{"compound": "SnGeBi2Sb2Se8", "space_group": "P2", "method": "r²SCAN", "remark": "doubtful: it includes the strain energy of another functional's geometry", "formation energy [eV/atom]": -0.24}
{"compound": "ScInGa2O6", "space_group": "P-3m1", "system": "+3% shear strain between [0001] and [1-100]", "method": "GGA-PBE", "electron effective mass [m_e]": 0.29}
{"compound": "TaWMoRu", "space_group": "F-43m", "system": "ε_biax = +2% in the (001) plane", "method": "GGA-PBEsol", "density [g/cm³]": 14.76, "mean distance to the nearest neighbour [Å]": 2.739, "shortest distance from Ta to its first shell of neighbours [Å]": 2.739, "longest distance from Ta to its first shell of neighbours [Å]": 2.739, "strain normal to the (001) plane [%]": -1.601}
{"compound": "PbZnI4", "space_group": "P3m1", "method": "PET-OMat-S+D3(BJ) (machine-learned potential)", "formation energy [eV/atom]": -0.82}